Calculated properties

polar Pca2₁ ZrO2 containing Er on 6.25% of cation sites together with compensating O-site vacancies on 1.56% of O sites, lattice-matched to the polar phase's (001) plane under -2% biaxial strain, own minimum-energy orientation, cation disorder from a single Zr30Er2O63 SQS | r2SCAN+rVV10 | Er effective coordination number: 6.3 | mean bond length of erbium atoms: 2.248 Å | Zr effective coordination number: 6.6 | mean bond length of zirconium atoms: 2.141 Å | O effective coordination number: 3.4 | mean bond length of oxygen atoms: 2.144 Å
antipolar orthorhombic Pbca Hf0.5Zr0.5O2 with an erbium cation fraction of 6.25% and a compensating oxygen-vacancy concentration of 1.56% of O sites, lattice-matched to the polar phase's (111) plane under +2% biaxial strain, own minimum-energy orientation, cation disorder from a single Hf15Zr15Er2O63 SQS | r2SCAN+rVV10 | Er effective coordination number: 6.4 | mean bond length of erbium atoms: 2.267 Å | Hf effective coordination number: 6.7 | mean bond length of hafnium atoms: 2.145 Å | Zr effective coordination number: 6.6 | mean bond length of zirconium atoms: 2.158 Å